Simulation summary

With r²SCAN, we obtain for the Hf2Te(100) surface in C2/m (slab thickness = 22.6 Å) a surface energy of 0.87 J/m2. Calculations on the (110) surface of PtNi5 in P4/mmm (7.3 Å film) with r²SCAN yield a surface energy of 2.28 J/m2. With DFT-LDA, we obtain for the NiCu3(110) surface in P4/mmm (slab thickness = 8.8 Å) (remark: doubtful: it includes the strain energy of another functional's geometry) a surface energy of 2.21 J/m2. With DFT-LDA, we obtain for the In2Al2PSb3(010) surface in Cm (slab thickness = 10.9 Å) (remark: doubtful: it includes the strain energy of another functional's geometry) a surface energy of 0.63 J/m2. With r²SCAN, we obtain for the (010) surface of Bi3InS6 in P21/m (4.0 Å film) (remark: doubtful: it includes the strain energy of another functional's geometry) a surface energy of 0.24 J/m2. With HSE, we obtain for the NbPtSi(110) surface in Pnma (slab thickness = 8.2 Å) (remark: doubtful: it includes the strain energy of another functional's geometry) a surface energy of 2.45 J/m2. With vdW-DF-C09, we obtain for the Ag3Al7(110) surface in C2/m (slab thickness = 5.8 Å) (remark: doubtful: it includes the strain energy of another functional's geometry) a surface energy of 1.18 J/m2. With MACE-MPA-0 (machine-learned potential), we obtain for the Ru2CoAg(11-20) surface in P3m1 (slab thickness = 6.7 Å) a surface energy of 1.84 J/m2. With HSE, we obtain for the Ba4Zn2In(11-20) surface in R-3m (slab thickness = 8.6 Å) (remark: doubtful: it includes the strain energy of another functional's geometry) a surface energy of 0.40 J/m2. Calculations on the Na2TaVSe4(11-20) surface in P-6m2 (slab thickness = 3.5 Å) with PBEsol+SOC (remark: doubtful: it includes the strain energy of another functional's geometry) yield a surface energy of 0.75 J/m2. With WC, we obtain for the (110) surface of Pb2CdSeTe2 in C2/m (12.5 Å film) (remark: doubtful: it includes the strain energy of another functional's geometry) a surface energy of 0.32 J/m2. With GGA-PBEsol, we obtain for the PtNi2Cu3(11-20) surface in P-6m2 (slab thickness = 5.2 Å) a surface energy of 2.14 J/m2. Calculations on the SrNiSi2(11-20) surface in R3m (slab thickness = 7.8 Å) with GGA-PBEsol yield a surface energy of 1.00 J/m2. Calculations on a (001) slab of strontium orthosilicate (Sr2SiO4) in Fddd (slab thickness = 6.4 Å) with SevenNet-l3i5 (machine-learned potential) yield a surface energy of 0.69 J/m2. Calculations on the TaIr(100) surface in Pmma (slab thickness = 20.6 Å) with BLYP (remark: doubtful: it includes the strain energy of another functional's geometry) yield a surface energy of 1.80 J/m2. With vdW-DF, we obtain for the FeIr2Ni8(110) surface in C2/m (slab thickness = 3.4 Å) (remark: doubtful: it includes the strain energy of another functional's geometry) a surface energy of 2.44 J/m2. Calculations on the BaAuGe(11-20) surface in P-6m2 (slab thickness = 6.7 Å) with GGA-PBEsol yield a surface energy of 0.78 J/m2. With HISS, we obtain for the SrIn5(11-20) surface in P6/mmm (slab thickness = 10.3 Å) (remark: doubtful: it includes the strain energy of another functional's geometry) a surface energy of 0.55 J/m2. Calculations on the Ag2GaBS4(100) surface in I-4 (slab thickness = 11.0 Å) with HISS (remark: doubtful: it includes the strain energy of another functional's geometry) yield a surface energy of 0.75 J/m2. With GGA-PBEsol, we obtain for the (110) surface of Sr2CaIn2As4 in C2/m (8.1 Å film) a surface energy of 0.69 J/m2. With GGA-PBEsol, we obtain for the NaBH3(100) surface in P-1 (slab thickness = 14.3 Å) (remark: doubtful: a missing or small moment may come from starting with too little spin, or none) a surface energy of 1.18 J/m2. With rigid-ion Morse (force field), we obtain for a (010) slab of lithium zinc germanate (Li2ZnGeO4) in Pmn21 (slab thickness = 11.0 Å) a surface energy of 0.61 J/m2. Calculations on the Ag2AlF5(100) surface in Immm (slab thickness = 9.2 Å) with r²SCAN yield a surface energy of 0.64 J/m2. Calculations on the Ba3As(11-20) surface in R-3m (slab thickness = 9.2 Å) with r²SCAN yield a surface energy of 0.43 J/m2.